DFT-PBEsol run on BiSbI5Br, sheet (remark: doubtful: the cell and its end members may not have kept one structure) finished: energy of mixing from BiSbI6 and BiSbBr6 as such sheets = 1.390 meV/atom